Simulation summary

Formula, Symmetry, Method, Result
Rh2Pt5Cu2, "C2/m, #12", DFT (r2SCAN), resistivity times mean free path along worst axis 15.2 ×10⁻¹⁶ Ω m²
LiGeVTe3, "P21/m, #11", r2SCAN+rVV10, electron mass within layers 7.7 m_e; electron density of states mass 9.4 m_e; effective density of conduction states at 300 K 7.2e+20 per cm³; distance to the next conduction band of its spin 0.00 eV; hole mass 1.6 m_e; hole mass within layers 1.4 m_e
BaSr2CuF8, "P-1, #2", r2SCAN shifted to the HSE06 gap, refractive index at 589 nm (at 40° from b) 1.44; refractive index at 589 nm (at 37° from c) 1.46; refractive index at 589 nm (at 49° from a) 1.47
VNiRh2, "R-3m, #166", DFT (r2SCAN), volume 12.8 Å³ per atom
IrAt3, "C2/m, #12", r2SCAN shifted to the HSE06 gap + spin-orbit coupling, calculated onset above band gap 0.24 eV; onset of direct absorption at 10 per μm 1.52 eV; direct absorption at 589 nm 31 per μm; efficiency of an ideal solar cell 0.5 μm thick by direct absorption 25.1 %
NbVGaC, P63mc, DFT (r2SCAN), interband ε2 (0.5 eV) 30; interband ε2 (0.75 eV) 29; interband ε2 (1 eV) 35; interband ε2 (1.25 eV) 20; interband ε2 (1.5 eV) 17; interband ε2 (2 eV) 18
Mn2WAl, "Fm-3m, #225", DFT (r2SCAN), "sizes of spin moments (with spin-orbit coupling, Mn) 3.23 μB; sizes of spin moments (with spin-orbit coupling, W) 0.92 μB; net spin moment (with spin-orbit coupling) 5.17 μB per formula unit"
BaCuAgSb2, "P4/nmm, #129", r2SCAN+rVV10, mean interband ε2 from 800 to 2500 nm 15